DFT results

Q: What does PBEsol give for Co3Ni2Si10 in P-1?
A: The density of states within about 0.4 eV of the Fermi energy is 0.223 states/eV per atom.

Task: estimate the TPSS result for hcp La in P63/mmc.
Answer: density of states within about 0.4 eV of the Fermi energy 1.806 states/eV per atom